Computed values

reaction AlH3(N(CH3)3)* → AlH2(N(CH3)3)* + H* on Al-terminated θ-CuAl2(001) by harmonic transition-state theory on rev-vdW-DF2 (remark: this method missed its lab check on barriers) => log10(kf/s⁻¹) at 200 °C 7.0, log10(kf/s⁻¹) at 300 °C 8.1, log10(kf/s⁻¹) at 400 °C 8.9, log10(k_rev/s⁻¹) at 300 °C, per site at unit coverages 10.0, reactive sticking coefficient at 300 °C (log10) 0.0
Y,F-codoped polar orthorhombic HfO2 (Pca2₁) with Y on 12.5% of cation sites and F on 6.25% of anion sites, stress-free, one quasi-random Hf28Y4O60F4 cell by r²SCAN+rVV10 => effective coordination number of F 2.9, average first-shell bond length of F 2.221 Å
polar o-Hf0.5Zr0.5O2 co-doped on the cation sublattice with Ga (6.25%) and Ta (6.25%), stress-free, one quasi-random Hf14Zr14Ga2Ta2O64 cell by r²SCAN+rVV10 => volume per cation 33.19 Å3, mean anion polar displacement (fluorite reference) 0.262 Å
amorphous In-Ga-Zn oxide (In:Ga:Zn = 5:1:3), Zn atom (bonded to 5 O at 1.99 to 2.28 Å), defect-free, quenched sample 1 by HSE06 on r²SCAN geometries (remark: such values missed their lab check; a learned potential made the glass) => ⁶⁷Zn C_Q 18.0 MHz
α-cristobalite SiO2(101) surface with a single-silanol density of 4.9 nm⁻², reaction O-GaMe2* + H2O + H2O → O-GaMe(OH)* + CH4 + H2O (co-reactant's ligand exchange; following O-H* + GaMe3 → O-GaMe2* + CH4; the grafted Ga is bonded to one O and one OH of the surface), 1.63 nm² cell by ωB97M-V//r²SCAN+rVV10 with a CCSD(T) cluster correction (remark: not checked against measurements) => energy of co-adsorbing both molecules ahead of reaction (negative when bound) -1.43 eV, ΔE_rxn from the separated reactants to the separated products -1.11 eV, ΔE_rxn from the separated reactants to the adsorbed products, prior to desorption -2.09 eV, desorption energy E_des of both volatile products 0.97 eV
tetragonal polymorph of Hf0.5Zr0.5O2 (P42/nmc) with cerium replacing 6.25% of the host cations, clamped to the polar phase's (001) plane at -1% biaxial strain, in its own lowest orientation, one quasi-random Hf15Zr15Ce2O64 cell by r²SCAN (remark: the same calculation in r2SCAN+rVV10 missed its lab check) => one third of the trace of the static dielectric tensor at fixed strain 60.7, static κ normal to the film at fixed strain, in-plane fourfold axis 86.4, smallest principal value of εr^S (static) 18.9, intermediate principal value of the clamped static dielectric tensor 75.3, maximum principal static dielectric constant, strain-clamped 88.1
Al0.25Ga0.75N/Si3N4 heterostructure formed on the polar surfaces of Al0.25Ga0.75N, Si atom (bonded to 4 N at 1.70 to 1.80 Å; 1.8 Å from the defect's centre; 2.6 Å into the amorphous Si3N4 from the interface at the metal face (0001) of Al0.25Ga0.75N) at an N dangling bond (backed by two Si) (charge -1; 3.2 Å into the amorphous Si3N4 from the interface at the metal face (0001) of Al0.25Ga0.75N) in a stack by HSE06 ΔSCF (remark: atoms' shifts narrowly missed their lab check; one small model of the interface; the defect has rebonded away from its first site; the frozen core made Si's shifts 12% too large in test molecules) => EB − ⟨EB⟩ for Si 2p (average taken inside the amorphous Si3N4 without the defect) -0.70 eV
face-centered cubic metallic rhodium, hafnium substitutional by PBEsol (remark: this method missed its lab check) => V_rel 5.5 Å3, dE_f/dε for biaxial strain in the (111) plane, tension positive -149 meV/%, strain coefficient of the formation energy for uniaxial stress along [100], tension positive -40 meV/%